Calculated properties

At the r²SCAN level, the Sn_Ga–Mg_Ga pair in wurtzite gallium mononitride [P6₃mc] (charge 0, atom: N with 2 Ga at 1.93 Å, 1 Sn at 2.01 Å and 1 Mg at 2.06 Å, 2.0 Å from the defect) shows a ground-state partial charge on nitrogen from Bader analysis of -1.69 e and a Bader charge difference Δq of N (defective minus pristine crystal) of -0.08 e. At the r²SCAN level, an extra Zn atom in amorphous Zn2SiO4 (charge +2, mean over cells' lowest sites) (remark: a learned potential made the glass) shows a Bader charge of Zn of 1.39 e and a total magnetisation of 0.0 μB. At the GGA-PBEsol level, cubic elemental ruthenium [Fm3̄m] (under a constant hydrostatic tension of 2 GPa, in shear on (111) along [11-2], other stresses relaxed, stress and strain counted from the hydrostatic state) (remark: not checked against measurements; in r2SCAN an instability sets in before the peak) shows an ideal shear strength (ISS) taken as the first peak in true stress of 24.2 GPa and an engineering shear strain γ_m corresponding to the stress maximum of 21 %. According to PBEsol ΔSCF on r2SCAN+rVV10 geometries, a surface Pd atom (bonded to H and 9 Pd; level with the adsorbate-free surface's top heavy atom; one of 3 alike) beside reacted SiHMe3 (split into C3H9Si (on Pd) and H (on Pd)) on adsorbate-free Pd(111) (coverage 0.95 per nm²) (remark: its lab check passed, but had no case like this; other products may be lower) has a Pd 3d5/2 binding energy (referenced to the Fermi level, calibrated to one measured line) of 335.03 eV and a Pd 3d5/2 binding energy shift relative to the substrate peak of -0.06 eV. At the rev-vdW-DF2 level, the band of the bend of CH bonded to two C and Ru (mixed with the C-C stretch of CH bonded to two C and Ru; wag of CH2 bonded to two C; the highest in wavenumber of 8 such; 2 modes per cell) at the reacting site after the step Ru(chd)(CO)3 → Ru(chd)(CO)2* + CO (chd = 1,3-cyclohexadiene) on α-cristobalite SiO₂(101) slab bearing 4.9 single silanols (≡Si-OH) per square nanometer of surface (1.6 nm² cell) (remark: such values missed their lab check in r2SCAN+rVV10; the product may have lower forms) shows an intensity-weighted band centre (harmonic) of 1381 1/cm. According to r2SCAN+rVV10, the band of the skeletal bend at Ti bonded to three N and three O (mixed with the motion of the slab's own bonds; 5 modes per cell) on TiN(111), with a full layer of O in the places of the next N (0.9 nm² cell) (remark: an idealized termination; less sure, as it couples to atoms that were held) has a fraction of the band's vibrational character from the assigned motion of 72 %. According to HSE, C on O's site next to Sn on Hf's site in monoclinic HfO2 [P21/c] (charge +1, spin 1/2, on the O site with 3 Hf at a mean 2.08 Å, about C1 symmetry, nucleus: O with 4 Hf at 2.11 to 2.25 Å, 2.7 Å from the atom with the most spin) (remark: this charge is never the stable one) has a p contribution to the site's PAW-sphere spin magnetisation of 0.013 electrons. At the optB88-vdW//rev-vdW-DF2 level, SiH₂I₂(a) → SiH₂I(a) + I(a) on Si-terminated TaSi₂(101̄2) predosed to a coverage of 7.9 Br atoms/nm² (1.53 nm² cell) (remark: the same calculation in rev-vdW-DF2 missed its lab check on clean surfaces' barriers; the surface itself rearranges; the layer rearranges into a higher form than its reference, and a lower one may exist; an adsorbed state may be short-lived; the layer has a lower arrangement that the search missed; may include a further rebuilding of the surface; only an estimate, as no saddle converged) shows a reverse barrier height, E_b,rev, from products at infinite separation on the surface of 1.96 eV. At the r2SCAN on HSE06 geometries level, the Li_Ga–Al_Ga pair in monoclinic gallium sesquioxide (charge 0, spin 1, on the Ga site with 4 O at a mean 1.84 Å and the Ga site with 6 O at a mean 2.00 Å, about C1 symmetry, nucleus: Ga with 4 O at 1.81 to 1.89 Å, 1.89 Å from the atom with the most spin) (remark: the isotropic part lacks core polarization; in a test radical the isotropic part was over 25% off the all-electron value) shows an A_iso(⁶⁹Ga) of -40.9 MHz and a Ga-69 dipolar hyperfine constant A_dip (A∥ = A_iso + 2A_dip) of 0.69 MHz. At the HSE06 on r2SCAN geometries level, a Zn atom (bonded to 4 O; 2.71 Å from the defect) at an O vacancy with one H 4.2 Å away (charge -1; as H on metal; the missing O was bonded to 4 Zn; the metals nearest to the vacant site are Zn at 1.5 Å, Zn at 1.7 Å, In at 2.1 Å, Zn at 2.7 Å and Zn at 3.3 Å) in amorphous In-Ga-Zn-O (In:Ga:Zn = 1:1:4) (remark: such values missed their lab check; a learned potential made the glass; it may ionize in a larger cell; metals trap two of the electrons, and in HSE06 such forms are almost never as stable as charge +1) shows a ⁶⁷Zn C_Q of 28.3 MHz. According to DD-PBE0 on HSE06 geometries, the Oᵢ–Al_Y pair in bixbyite yttrium sesquioxide (charge +1, spin 1/2, on the Y site with 6 O at a mean 2.28 Å, about C1 symmetry, nucleus: Y with 6 O at 2.22 to 2.36 Å, 2.32 Å from the atom with the most spin) (remark: this charge is never the stable one; the isotropic part lacks core polarization) has an isotropic part of the ⁸⁹Y hyperfine tensor of 5.66 MHz and an Y-89 axial HFCC b (A∥ = a_iso + 2b) of 0.16 MHz. According to r2SCAN-D4//ωB97X-D3(BJ), the gas-phase ion-pair formation e⁻ + SiH(NMe2) → SiH⁻ + NMe2⁺ (rearranged) + e⁻ (remark: not checked against measurements) has a thermochemical onset at 0 K of 8.39 eV. According to r2SCAN+rVV10, a CaTiO₃-based perovskite alloy with 1 Bi on the Ca sublattice and 1 Sc on the Ti sublattice per 8 formula units (one quasi-random cell, stress-free, space group P1, pseudocubic axes a ≤ b ≤ c) (remark: not checked against measurements; the perovskite cell's tilts and polarity may come from its cation order; functionals disagree on how polar it is; includes local shifts around the defects) has a mean Ti polar displacement along the a axis of 0.042 Å, a site-averaged Ti polar displacement δ_b of 0.018 Å and a c component of the average Ti polar displacement of 0.060 Å. According to PBEsol on HSE06 geometries, a vacancy of P next to interstitial H in zinc-blende GaP [F-43m] (charge -1, spin 1/2, about Cs symmetry, nucleus: Ga with 1 H at 2.29 Å and 3 P at 2.39 to 2.40 Å, with the most spin) (remark: the isotropic part lacks core polarization) has an A_iso(⁶⁹Ga) of 2028 MHz and a Ga-69 dipolar hyperfine constant A_dip (A∥ = A_iso + 2A_dip) of 60.6 MHz. At the rev-vdW-DF2 level, the band of the Si-Cl stretch of Cl bonded to Si (one mode per cell) at the reacting site before the step HfCl3* → HfCl2* + Cl* (earlier: HfCl4 dissociates at its bond to Cl) on bare Si(100), with buckled dimers (p(2×2)) (1.2 nm² cell) (remark: not checked against measurements) shows an IR intensity per cell with the field normal to the surface of 15 km/mol. According to RPBE, the V_Ti–Cᵢ pair in hexagonal pentatitanium trisilicide [P6₃/mcm] (vacancy on the 6g Ti site) (remark: not checked against measurements; a lower pair with a displaced host atom isn't counted; probably only metastable against splitting into two defects) has a ΔE_f relative to the most stable C site (Ti-rich limit set by E_f = 0 for a native defect) of 4.46 eV, a ΔE_f relative to the most stable C site (Si-rich limit set by E_f = 0 for a native defect) of 3.03 eV and an E_f − E_f,min for C sites at mid-range chemical potentials of 3.74 eV. According to HSE, a Te_O center in c-diindium trioxide (charge +1, spin 1/2, about C1 symmetry, nucleus: O with 3 In at 2.18 to 2.22 Å and 1 Te at 2.25 Å, 2.25 Å from the atom with the most spin) (remark: this charge is never the stable one) has a p contribution to the site's PAW-sphere spin magnetisation of 0.220 electrons. At the CCSD(T)//ωB97X-D3(BJ) level, the gas-phase dissociative ionization e⁻ + Ge(allyl)Cl3 → Ge(allyl)Cl2⁺ + Cl + 2 e⁻ (remark: not checked against measurements) shows a thermochemical onset at 0 K of 11.52 eV. According to rev-vdW-DF2, the dissociation of adsorbed ScCl₃ to adsorbed ScCl₂ and Cl on Sc/Si-terminated ScSi(010) (unit cell with c < a < b) has a d_TS(Sc-Cl), breaking bond of 3.71 Å, a modulus of the imaginary harmonic frequency of the transition structure on a rigid slab of 75 1/cm, a net charge on the adsorbate at the saddle point (Bader partitioning) of -1.05 e and a zero-point energy correction to the forward activation energy of -0.02 eV. At the HSE level, a Tc_Si center in β-trisilicon tetranitride (net spin 2 μB at charge -3 and 3 μB at charge -4, in a metastable form at charge -3) (remark: one charge is never the lowest (negative U); a lower electronic state was found; an unsure charge correction; one vibration describes it poorly; such values missed their lab check) shows a Huang–Rhys factor S for relaxation in charge state -3 from the geometry of charge state -4 of 24, an energy of the effective phonon mode at charge -3, 1D configuration coordinate for the -3/-4 transition of 51 meV, a Huang–Rhys factor S for relaxation in charge state -4 from the geometry of charge state -3 of 20, an energy of the effective phonon mode at charge -4, 1D configuration coordinate for the -3/-4 transition of 56 meV, a spectral width of the emission at T = 0 K (e⁻ capture, initial q = -3) of 0.45 eV and an emission FWHM at 0 K for hole capture in charge state -4 of 0.45 eV. At the r²SCAN level, Mn substituting for Al at the Al-core 60° perfect dislocation in cubic aluminium arsenide [F4̄3m] (Burgers vector 1/2⟨110⟩, line along ⟨110⟩, glide plane (111), core structure: glide set, with a 5/7 ring and a single period, one defect per 16.1 Å of line) (remark: this method missed its lab check in Si) shows a defect–dislocation binding energy for q = 0, positive for attraction of 1.25 eV. At the ωB97M-V/C-PCM//B3LYP-D4 level, the Si-N cleavage reaction in the SiN_x wet etch by aqueous NH₃ (model cluster Si(OH)₃-NH₂) (3 further explicit waters, etchant at 1 mol/L, associative path) (remark: this method missed its lab check; ωB97M-V's Si-N barriers are far below those from measured etch rates) shows an activation free energy at 25 °C (largest rise from the reactants or any earlier minimum) of 59.2 kJ/mol and a log10(k_Eyring/s⁻¹) per bond at 25 °C with 1 mol/L etchant of 2.4. According to HISS, interstitial In near the a-SiO₂/a-InGaZnO₄ interface (model 2) (0.6 Å into the amorphous SiO2 from interface 1, bonded to 6 O at charge +3, bonded to 6 O at charge +1, Fermi level at the VBM of amorphous InGaZnO4, against tetragonal In) (remark: one site in one model; a hybrid's energy for a metal is a doubtful reference; not checked against measurements) has a formation energy of the +2 charge state of -5.06 eV and a formation energy of the +1 charge state of -2.77 eV. At the r2SCAN+rVV10 level, polar orthorhombic (Pca21) HfO2 with Mg on 6.25% of the cation sites and Mo on 6.25% of the cation sites (stress-free, one quasi-random Hf28Mg2Mo2O64 cell, uniform polarization reversal with the polar and spacer layers swapping roles) (remark: this method missed its lab check; another path to the same state is lower; real films switch at far lower fields) shows an ideal coercive field from the steepest point of the switching energy profile, forward of 14.6 MV/cm and an intrinsic coercive field for backward switching, from the steepest slope of the energy path of 11.9 MV/cm. According to ωB97M-V//r2SCAN+rVV10, the reaction AlCl3* + N2H4(g) → AlCl3(N2H4)* at a top Al atom (originally bonded to 3 O) on clean (0001) facet of α-Al₂O₃ (1.37 nm² cell) (remark: not checked against measurements; a state may be metastable) has a reaction energy of the ligand's uptake of 1.01 eV. At the DD-PBE0 on HSE06 geometries level, the Na_Mg–Ga_Mg pair in cubic magnesium monoxide [Fm3̄m] (charge -1, spin 1/2, about C2v symmetry, nucleus: Na with 6 O at 2.21 to 2.23 Å, part of the defect, 2.89 Å from the atom with the most spin) (remark: this charge is never the stable one) shows a C_Q(²³Na) of 0.48 MHz and a spin-up minus spin-down electron count in the atom's Voronoi cell of 0.001 electrons. According to optB86b-vdW on r2SCAN geometries, a Ta_Al center in trigonal Al₃Ni₂ [P3̄m1] (the lowest of the inequivalent sites) (remark: not checked against measurements) has a heat of solution of tantalum (references: bulk Ta and bulk Al) of 1.61 eV. At the r2SCAN+rVV10 level, the reaction Sn(C2H5)* + F* + C2H6(g) → Sn(C2H5)2* + HF(g) at a top Sn atom (originally bonded to 5 O and 1 F) on fluorinated (110) surface of rutile SnO₂ bearing 9.3 F atoms per nm² (1.29 nm² cell) (remark: not checked against measurements; a state may be metastable; sensitive to the slab's thickness) shows a reaction energy of the ligand's uptake of 3.46 eV. According to HISS, a V_O+NH defect near the interface of a HfO₂ layer on Si(001) (0.3 Å into the amorphous HfO2 from interface 1, the upper (001) face of Si against HfO2) (remark: one site in one model; shallow levels aren't counted; the passivant doesn't stay bonded at the defect; includes a wider rearrangement of the stack; its depth differs with its charge) has a preferred charge state for a Fermi level at the Si valence-band edge of 2 e and a stable charge state with the Fermi level at the conduction band minimum of Si of 0.00 e. According to DD-r2SCAN, an Au_Hf center in hafnium zirconate [Pc] (net spin 0 μB at charge +1 and 1 μB at charge 0) (remark: such values missed their lab check) has a spectral width of the emission at T = 0 K (e⁻ capture, initial q = +1) of 0.59 eV. At the HSE level, the S_C–P_Si pair in 4H-carborundum [P6₃mc] (in its lowest form at each charge) (remark: not checked against measurements) shows a ΔV_rel (q = +1, E_F = E_V) of 9.6 Å3, a relaxation volume (charge state +1, electron reservoir at the CBM) of 10.0 Å3, a biaxial strain coefficient of the formation energy ((001) plane, tensile strain positive) in charge state +1, Fermi energy at the valence-band maximum of -319 meV/%, a strain sensitivity of the defect formation energy under [100] uniaxial tensile stress, signed minimum over orientations (q = +1, Fermi level at VBM) of -152 meV/% and an upper limit over orientations of the formation energy vs. tensile strain slope, uniaxial stress along [100], charge +1, Fermi energy at the valence band edge of -75 meV/%. At the ωB97M-V//ωB97X-D3(BJ) level, gaseous SbH2(NHtBu) (name: (tert-butylamido)dihydridoantimony) (remark: not checked against measurements; the ion is at best metastable) shows an adiabatic IP of 7.80 eV, an electron affinity E(optimized neutral) − E(optimized anion) of -0.31 eV and an anion VDE of 0.96 eV.